Computed values

Formula & Symmetry & Functional & B0 [GPa] \\
\hline
Mo2Cr3C2 & No. 12 & hybrid DFT (HSE06) & 344 \\